DFT-r2SCAN predicts that the (111) surface of CuPd5Se8 [F-43m] has a γ_surf of 0.5 J m⁻².